First-principles data

| Crystal | Symmetry | Case | Functional | Remark | Result |
|---|---|---|---|---|---|
| NH3* + O* → NH2* + OH* on δ-Ni2Si(100) (Ni termination, b < a < c) | - | - | rev-vdW-DF2 | not checked against measurements | reaction energy at infinite separation of the adsorbed species 0.04 eV |
| zincblende AlP | F-43m | Mo_{Al} defect, charge state +1, 2 unpaired electrons, free-carrier scattering neglected, defect concentration 1 × 10²⁰ cm⁻³ | HSE06 (partly with r2SCAN force constants) + T-matrix and Boltzmann transport | the same calculation in r2SCAN missed its lab check on dopants that give free carriers; the defect's scattering is probably a little low; leaves out scattering by the defect's spin or reorientation | ⟨τ_ph-def⁻¹⟩ at 1 THz (IFC perturbation only) 0.050 ns⁻¹; ⟨τ_ph-def⁻¹⟩ at 1.5 THz (IFC perturbation only) 0.27 ns⁻¹; ⟨τ_ph-def⁻¹⟩ at 2 THz (IFC perturbation only) 0.96 ns⁻¹; ⟨τ_ph-def⁻¹⟩ at 3 THz (IFC perturbation only) 6.6 ns⁻¹; ⟨τ_ph-def⁻¹⟩ at 4 THz (IFC perturbation only) 33 ns⁻¹; ⟨τ_ph-def⁻¹⟩ at 6 THz (IFC perturbation only) 40 ns⁻¹ |
| isolated neutral Ca–Cu diatomic system | - | ΔE = E_pair − ΣE_atom, lowest electronic state identified | scalar-relativistic CCSD(T) | not checked against measurements | energy relative to the separated atoms at R = 2 Å 0.430 eV; energy relative to the separated atoms at R = 2.2 Å -0.496 eV |
| gaseous CrI3⁻ | - | anion of: chromium triiodide | ωB97M-V//ωB97X-D3(BJ) | - | ground-state 2S + 1 value 5 |
| rhombohedral YOF | R-3m | P_{O} defect | r2SCAN with HSE06 band edges | the host's gap may be too narrow; this method missed its lab check | (−/+) defect level above the top of the valence band 3.32 eV; (−/+) defect level below the bottom of the conduction band 3.32 eV |
| polar orthorhombic (Pca21) ZrO2 with Gd on 3.12% of the cation sites and F on 1.56% of the anion sites | - | stress-free, one quasi-random Zr31GdO63F cell | r2SCAN+rVV10 | - | mean q_B(Gd) 2.22 e; mean q_B(Zr) 2.69 e; mean q_B(O) -1.35 e; mean q_B(F) -0.82 e |
| surface decomposition of SiCl2I* to SiCl2* + I* on the Si termination of NbSi2(10-12) | - | - | RPBE//rev-vdW-DF2 | - | barrier height from the adsorbed reactant to the transition state 0.09 eV |
| amorphous 2:1:2 indium-gallium-zinc oxide | - | In atom (bonded to 6 O; 2.74 Å from the defect) at interstitial H (charge -1; as a hydroxyl; nearest metals In at 2.6 Å, Zn at 2.7 Å, In at 2.7 Å, In at 2.7 Å and In at 2.8 Å) | DFT-r2SCAN | not checked against measurements; a learned potential made the glass; it may ionize in a larger cell; metals trap two of the electrons, and in HSE06 such forms are almost never as stable as charge +1; includes a lasting rearrangement of the glass; without the cell's charged background, about 0.2 eV higher per unit of positive charge; with the core hole its sign may differ | In 1s XPS binding energy shift (initial-state approximation) referenced to the mean of all In sites in the defect-free film -0.17 eV; ΔE_B(In 1s, initial state) with respect to the same site in the defect-free cell 0.28 eV |
| CH3NCH2 on the Al-terminated (100) surface of RuAl | - | - | detailed balance with unit sticking on optB88-vdW//rev-vdW-DF2 | the same calculation in rev-vdW-DF2 missed its lab check on binding energies | log10 k_des (s⁻¹) at 200 °C 0.0; log10 k_des (s⁻¹) at 300 °C 3.1; log10 k_des (s⁻¹) at 400 °C 5.2 |
| freestanding 6-cation-layer (001) slab cleaved from bulk C2/m β-Ga2O3 | - | 4 HF adsorbed per side per 37 Å², (2×1) surface unit cell, indices of the 12.2 × 3.0 × 5.8 Å bulk cell | r2SCAN on r2SCAN+rVV10 geometries | not checked against measurements | surface energy (mean of both faces, relative to the crystal and free HF at 0 K) -0.96 J/m^2; energy relative to the bulk β (C2/m) phase and free HF at 0 K -185.7 meV per cation; E_ads per HF on the clean slab (negative if exothermic) -1.495 eV |
| Si2N2O (amorphous surface, NH2: 1.7 nm⁻², OH: 3.4 nm⁻², NH: 3.4 nm⁻²) | - | band of the O-H stretch of hydrogen-bonded OH bonded to Si (mixed with the N-H stretch of hydrogen-bonded NH bonded to two Si; the lower in wavenumber of 2 such; one mode per cell), computational cell 1.2 nm² in area | rev-vdW-DF2 | not checked against measurements; one small patch, and a learned potential made the glass | IR intensity per cell with the field normal to the surface 13 km/mol |
| Re2Al | I4/mmm | 0.2 at.% excess Re | r2SCAN + transition-state theory with r2SCAN vibrations | this method missed its lab check on diffusion in compounds; a lower path may exist | activation energy for net-transport (non-tracer) diffusion of Al in the basal plane at 300 °C 5.20 eV; log10 D of Al (D in cm²/s, net transport, not tracer) at 100 °C, perpendicular to the c axis -72.9; log10 D of Al (D in cm²/s, net transport, not tracer) at 300 °C, perpendicular to the c axis -48.4; log10 D of Al (D in cm²/s, net transport, not tracer) at 400 °C, perpendicular to the c axis -41.6; basal-plane Arrhenius prefactor of the net-transport diffusivity of Al, not tracer 0.002 cm²/s; basal-plane activation volume ΔV* of the net-transport diffusion coefficient of Al (not the tracer coefficient) 1.23 atomic volumes |
| gaseous Ti(NCO)4 | - | name: tetrakis(isocyanato)titanium | ωB97M-V//ωB97X-D3(BJ) | - | Ti 3d contribution to the orbital occupied by the extra electron at the optimized anion geometry 74 %; N 2p contribution to the orbital occupied by the extra electron at the optimized anion geometry 8 %; C 2p contribution to the orbital occupied by the extra electron at the optimized anion geometry 8 %; O 2p contribution to the orbital occupied by the extra electron at the optimized anion geometry 6 %; excess-electron orbital weight outside the occupied free-atom shells (relaxed anion) 5 %; RMS radius of the excess-electron orbital in the relaxed anion 1.6 angstrom |
| gas-phase reaction AlH2(OH) → AlH(OH) + H | - | - | CCSD(T)//PBE0-D3(BJ) | not checked against measurements | enthalpy of bond dissociation at 298 K 355.2 kJ/mol |
| elementary step RhH(PF3)* + * → Rh(PF3)* + H* on Rh(111) | - | - | harmonic transition-state theory on optB88-vdW//rev-vdW-DF2 | the same calculation in rev-vdW-DF2 missed its lab check on barriers | common logarithm of the rate constant of the back reaction in s⁻¹ per site, at 300 °C and unit coverages 13.1 |
| silicon nitride wet-etch step in which water, aided by H3PO4, cleaves the Si-N bond of the model cluster Si(NHSiH3)2(NH2)-NH2 in aqueous solution | - | 3 additional explicit water molecules, 1 M etchant, associative mechanism | r2SCAN-D4/SMD//B3LYP-D4 | this method missed its lab check; the change with temperature is unreliable; ωB97M-V's Si-N barriers are far below those from measured etch rates | base-10 logarithm of the per-bond Eyring rate in s⁻¹ at 80 °C and an etchant concentration of 1 mol L⁻¹ 3.0; base-10 logarithm of the per-bond Eyring rate in s⁻¹ at 160 °C and an etchant concentration of 1 mol L⁻¹ 5.0 |
| a single Cl adatom on bare TiN(100) | - | - | transition-state theory on RPBE with r2SCAN+rVV10's prefactor | the same calculation in r2SCAN+rVV10 missed its lab check on barriers; the program warned about an electronic state | k_hop per path along the easiest direction (T = 25 °C) 1.3e+06 s⁻¹; k_hop per path along the easiest direction (T = 100 °C) 2.3e+07 s⁻¹; k_hop per path along the easiest direction (T = 250 °C) 6.1e+08 s⁻¹; k_hop per path along the easiest direction (T = 400 °C) 3.7e+09 s⁻¹ |
| gas-phase dissociation OsCp → Os + Cp | - | - | CCSD(T)//ωB97X-D3(BJ) | not checked against measurements; some of this molecule's thresholds have a large triples correction; a structure keeps a stray imaginary mode | BDE at 0 K 3.41 eV |
| otherwise H-terminated 4H-SiC(000-1) | - | reaction SiH2Cl2(g) → SiHCl2* + H* (dissociative adsorption) at two neighbouring top atoms (bare C and bare C), slab model with a 0.98 nm² lateral cell | rev-vdW-DF2//r2SCAN+rVV10 | not checked against measurements | energy of adsorption before reaction, with negative values for bound states -0.38 eV; energy of the product relative to the separated reactants -4.52 eV |
| gas-phase dissociative ionization e⁻ + 1-C4F8 → C2F5⁺ + C2F3 + 2 e⁻ | - | parent molecule: octafluoro-1-butene | B2GP-PLYP-D3(BJ)//ωB97X-D3(BJ) | this method's mean absolute error is over its lab check's limit | thermochemical threshold E_th(0 K) 13.80 eV |
| a-SiO2 (4.1 OH/nm²) | - | acetic acid adsorbed, cell footprint 1.45 nm², gas pressure set to 10 Pa | transition-state theory on optB88-vdW//r2SCAN+rVV10 | not checked against measurements; one patch of a glass that a learned potential made; the slab has a lower form | log10 θ_mol,eq (fractional, non-reactive) at 250 °C -2.9 |
| antipolar orthorhombic (Pbca) HfO2 with In on 12.5% of the cation sites and Ta on 12.5% of the cation sites | - | stress-free, one quasi-random Hf24In4Ta4O64 cell | DFT (LDA) | not checked against measurements | energy relative to the polar orthorhombic Pca2_1 phase -17.0 meV per formula unit |
| isolated neutral O–V diatomic system | - | energies in the center-of-mass system, classical scattering by the repulsive branch of the lowest state identified | scalar-relativistic LDA | not checked against measurements | momentum transfer cross-section σ_mt at a collision energy of 100 eV 1.92 Å²; momentum transfer cross-section σ_mt at a collision energy of 300 eV 1.17 Å²; momentum transfer cross-section σ_mt at a collision energy of 1000 eV 0.573 Å²; momentum transfer cross-section σ_mt at a collision energy of 3000 eV 0.237 Å² |
| gaseous HfCl3(NHMe) | - | name: trichloro(methylamido)hafnium | ωB97M-V//ωB97X-D3(BJ) | - | energy change on structural relaxation of the cation after vertical ionization -0.60 eV; negative-ion energy change on relaxing from the neutral's geometry -0.64 eV |